Calculated properties

EAM (force field) run on cubic AlPtCu4 (F-43m) finished: aggregate compressional wave velocity V_P = 4.520 km/s, v_t (polycrystal) = 2.358 km/s, elastic-constant Debye temperature T_D = 335.1 K
DFT-LDA run on trigonal In2WO6 (P-31m) finished: volume per atom = 11.6 Å^3/atom
r²SCAN run on tetragonal Sr2AgAl (P4/mmm) finished: product of resistivity and electron mean free path along the c direction = 17.00 10⁻¹⁶ Ω m²
r²SCAN run on YAlO3 (R-3c), +2.4% biaxial strain in the (0001) plane finished: calculated smallest direct gap = 5.382 eV
GGA-PBEsol run on tetragonal BaCaH2N2 (I41md) (remark: doubtful) finished: hole effective mass (harmonic mean over directions) = 0.860 m_e
GGA-PBEsol run on tetragonal TaNb2Bi3 (I41md) finished: bulk modulus B = 123 GPa
revTPSS run on tetragonal BaMnGa2Ge (P4/mmm) finished: calculated band gap E_g = 0.00 eV
GGA-PBEsol run on monoclinic hafnium(IV) nitride (C2/m), -2.25% biaxial strain in the (001) plane (remark: doubtful) finished: orientationally averaged electronic relative permittivity ε_r,∞ = 10.50, directionally averaged long-wavelength refractive index = 3.240
r²SCAN run on orthorhombic ordered Ba0.5Sr0.5O2 (Cmmm) finished: ΔE_f = -2.06 eV atom⁻¹
MACE-MPA-0 (machine-learned potential) run on rhombohedral Y2N (R-3m) finished: volume per atom = 20.9 Å^3/atom
r²SCAN run on monoclinic K3Bi3TeS2Se3 (Cm) finished: average distance d_avg from S to the 6 nearest atoms = 3.089 Å, average distance d_avg from Te to the 6 nearest atoms = 3.239 Å
PET-OMat-S (machine-learned potential) run on La2Ir (P-3m1) finished: volume per atom = 35.0 Å^3/atom
DFT-LDA run on trigonal TiNb2Al9 (P-3m1) finished: ΔE_f = -0.32 eV atom⁻¹
GGA-PBEsol run on trigonal TiSi2O6 (P-31m) finished: lowest q = 0 optical phonon frequency ν_opt (minus sign if imaginary) = 274.5 cm^-1, orientationally averaged electronic relative permittivity ε_r,∞ = 5.340, directionally averaged long-wavelength refractive index = 2.311, birefringence n_∥ − n_⊥ relative to the optic axis = 0.208
PET-MAD-S 1.6 (machine-learned potential) run on rhombohedral RaPdCl6 (R-3m) finished: lowest q = 0 optical phonon frequency ν_opt (minus sign if imaginary) = -27.16 cm^-1
GGA-PBEsol run on triclinic Cs3KGaI5 (P1) finished: volume per atom = 49.1 Å^3/atom